DFT results

Within LDA, a (11-20)-oriented film of TiAuAl (thickness ≈ 9 Å, Ga substituted for the outermost Al) is found to have a mean density of states in a window of roughly ±0.2 eV centred on EF of 0.956 states/eV per atom.
Within r2SCAN+SOC, the (100) surface of LaTaGe (P4/nmm) (10.1 Å film) is found to have a mean density of states in a window of roughly ±0.2 eV centred on EF of 0.903 states/eV per atom.